Calculated properties

Calculations on Ni3Sn (P63/mmc) (at 600 K) with r²SCAN yield a 100 × F_cubic/F_harmonic at classical thermal displacements of 24, a four-phonon percentage of the total scattering rate of heat-carrying phonons of 16 and a tunnelling contribution as a percentage of thermal conductivity of 11.

Calculations on Mn₂Ge (P6̄2m, no. 189) with PBEsol yield a ħω_p (majority spin) of 2.7 eV, a N(E_F) for majority spin of 0.31 per eV per atom, an e–ph coupling parameter λ_maj of majority-spin electrons of 0.30, an electron–phonon transport coupling constant λ_tr for majority-spin carriers of 0.33, a spin-resolved plasma frequency (minority channel) of 1.4 eV and a Fermi-level DOS of minority-spin electrons of 0.23 per eV per atom.

Calculations on conduction electrons in AlZn₂CuTe₄ (I4̄2m, no. 121) with r2SCAN with spin–orbit coupling yield a Seebeck coefficient S at T = 600 K and doping concentration 1e+18 cm⁻³ of -450 uV/K, a Seebeck coefficient S at T = 600 K and doping concentration 1e+19 cm⁻³ of -274 uV/K, a Seebeck coefficient S at T = 600 K and doping concentration 1e+20 cm⁻³ of -155 uV/K and a Seebeck coefficient S at T = 600 K and doping concentration 1e+21 cm⁻³ of -91 uV/K.

Calculations on In₃Cu₃O₈ (P2₁/c, no. 14) (at 600 K) with r²SCAN yield a lattice thermal conductivity κ_L in the a direction of 4.5 W m⁻¹ K⁻¹, a lattice thermal conductivity along [010] of 3.8 W m⁻¹ K⁻¹ and a lattice thermal conductivity along the c axis of 3.6 W m⁻¹ K⁻¹.

With r2SCAN with spin–orbit coupling, we obtain for InKTe₂ (I4/mcm, no. 140) (remark: The undoped crystal's own electrons and holes change the coefficient by 10 μV/K or more up to 10¹⁸ per cm³ at 900 K, and the second set's often at heavier doping and lower temperature too. Those values hang on the gap, and on giving electrons and holes the same relaxation time. r2SCAN usually makes a gap too narrow. HSE06 gives these bands a gap of 1.58 eV) an intrinsic a-axis conductivity per unit relaxation time (σ_a/τ) at T = 900 K of 0.0041 ×10¹⁸ per Ω m s and an intrinsic electrical conductivity in the c direction divided by the relaxation time at 900 K of 0.0061 ×10¹⁸ per Ω m s.

With r²SCAN, we obtain for MgCa₂P₂ (Cmc2₁, no. 36) an ε(0) of 14.5.

Calculations on Se 3d5/2 core electrons in 2H-molybdenum diselenide with HSE06 yield a binding energy with respect to the top of the valence band of 53.26 eV.

With r²SCAN, we obtain for CuLa (Pnma, no. 62) a total e–ph coupling constant of 0.46, a partial λ of the lowest three phonon branches relative to λ_tot of 30 %, a T_c of 0.37 K, an anisotropic T_c of 0.41 K, a McMillan T_c of 0.43 K and an Allen–Dynes T_c of 0.44 K.

With r²SCAN, we obtain for GdVO4 (I41/amd) a Gd phonon band center of 134 1/cm, a V phonon band center of 431 1/cm and an O phonon band center of 427 1/cm.

With r²SCAN, we obtain for D011 nickel trialuminide (at 300 K) (remark: metallic, and in good metals electrons carry most of the heat; the lattice part leaves out scattering by electrons, so may be too high) an electronic thermal conductivity from the Wiedemann–Franz law at 300 K of 53 W m⁻¹ K⁻¹, a lattice thermal conductivity κ_L in the a direction of 5.5 W m⁻¹ K⁻¹, a lattice thermal conductivity along [010] of 6.5 W m⁻¹ K⁻¹ and a lattice thermal conductivity along the c axis of 5.3 W m⁻¹ K⁻¹.

With r2SCAN+U and HSE06, we obtain for orthorhombic gallium ferrite an elastic constant C11 of 318 GPa, an elastic constant C12 of 150 GPa, an elastic constant C13 of 135 GPa, an elastic constant C22 of 288 GPa, an elastic constant C23 of 142 GPa and an elastic constant C33 of 281 GPa.

Calculations on Ta₂La₂CaN₆ (I4/mmm, no. 139) with r2SCAN with spin–orbit coupling (remark: The undoped crystal's own electrons and holes change the coefficient by 10 μV/K or more up to 10¹⁸ per cm³ at 300 K, up to 10¹⁹ at 600 K and up to 10²⁰ at 900 K, and the second set's often at heavier doping and lower temperature too. Those values, of which some even have their sign reversed, hang on the gap, and on giving electrons and holes the same relaxation time. r2SCAN usually makes a gap too narrow. HSE06 gives these bands a gap of 0.78 eV) yield an intrinsic Seebeck coefficient at 300 K of -309 uV/K, an intrinsic Seebeck coefficient at 600 K of -189 uV/K and an intrinsic Seebeck coefficient at 900 K of -144 uV/K.

With r²SCAN, we obtain for SrCu2S2 (Pnma) an electronic part of the relative permittivity (ε_el) of 7.73, an ε_ion of 7.47, a RI of 2.78, a birefringence of 0.129, a sub-bandgap reflectance of 0.222 and an α_el of 14.9 Å³ per formula unit.

Calculations on strontium pyroborate (Sr₂B₂O₅) (P2₁/c, no. 14) (at 600 K) with r²SCAN yield a lattice thermal conductivity κ_L in the a direction of 1.4 W m⁻¹ K⁻¹, a lattice thermal conductivity along [010] of 1.4 W m⁻¹ K⁻¹ and a lattice thermal conductivity along the c axis of 1.2 W m⁻¹ K⁻¹.

Calculations on conduction electrons in monoclinic gallium(III) sulfide (Cc, no. 9) with r2SCAN with spin–orbit coupling yield a Seebeck coefficient S at T = 300 K and doping concentration 1e+18 cm⁻³ of -331 uV/K, a Seebeck coefficient S at T = 300 K and doping concentration 1e+19 cm⁻³ of -151 uV/K, a Seebeck coefficient S at T = 300 K and doping concentration 1e+20 cm⁻³ of -59 uV/K and a Seebeck coefficient S at T = 300 K and doping concentration 1e+21 cm⁻³ of -39 uV/K.

With r²SCAN, we obtain for CsSbClF₃ (I4̄2m, no. 121) (remark: signs depend on the cell's orientation) a piezoelectric stress constant (e14) of 0.42 C m⁻² and a piezoelectric stress constant (e36) of 0.01 C m⁻².

With r2SCAN+rVV10, we obtain for ordered CuGaTe₁.₅Se₀.₅ (C2, no. 5) an rms displacement of Te along the a axis at 298 K of 0.100 Å, a u_rms(Te) along b at 298 K of 0.099 Å, a root-mean-square displacement of tellurium along the c axis at 298 K of 0.099 Å, an rms displacement of Se along the a axis at 298 K of 0.097 Å, a u_rms(Se) along b at 298 K of 0.099 Å and a root-mean-square displacement of selenium along the c axis at 298 K of 0.100 Å.

With r²SCAN, we obtain for ordered In₀.₁₂₅Al₀.₈₇₅N (Cm, no. 8) a Fröhlich α for holes of 2.0 and a dimensionless Fröhlich coupling strength for conduction electrons of 0.66.

With r²SCAN, we obtain for BaGe₂F₆ (C2/c, no. 15) (at 300 K) a lattice contribution to the thermal conductivity along a within one grain of size 100 nm of 0.70 W m⁻¹ K⁻¹, a single-grain lattice thermal conductivity κ_l (b axis, 100 nm grain) of 0.60 W m⁻¹ K⁻¹ and a phonon thermal conductivity in the c direction inside one 100 nm grain of 0.66 W m⁻¹ K⁻¹.

Calculations on Sb₄Te₃ (R3̄m, no. 166) with HSE06 with spin–orbit coupling yield an intrinsic a-axis conductivity per unit relaxation time (σ_a/τ) at T = 300 K of 11 ×10¹⁸ per Ω m s, an intrinsic a-axis conductivity per unit relaxation time (σ_a/τ) at T = 600 K of 11 ×10¹⁸ per Ω m s and an intrinsic a-axis conductivity per unit relaxation time (σ_a/τ) at T = 900 K of 13 ×10¹⁸ per Ω m s.

Calculations on Pd₃RhZr₈ (P4/mmm, no. 123) with r²SCAN yield a superconducting T_c for a Coulomb pseudopotential of 0.10 of 1.5 K and a superconducting T_c for a Coulomb pseudopotential of 0.16 of 0.46 K.

Calculations on Cd₅TeS₄ (I4̄m2, no. 119) with r2SCAN+rVV10 and r2SCAN yield a ν of the strongest IR band of 236 1/cm, an integrated intensity of the strongest infrared absorption band of 1544 km/mol, an IR intensity summed over all modes of 2649 km/mol and an ω_LO,max of 287 1/cm.

Calculations on BaNaP (P6̄2m, no. 189) with r²SCAN (remark: signs depend on the cell's orientation) yield a second-order NLO tensor element d11 of 38.4 pm/V.

Calculations on MoYN₃ (Ama2, no. 40) with r²SCAN yield an Y root mean square displacement (1D RMSD) at 298 K of 0.083 Å, a Mo root mean square displacement (1D RMSD) at 298 K of 0.058 Å and a N root mean square displacement (1D RMSD) at 298 K of 0.085 Å.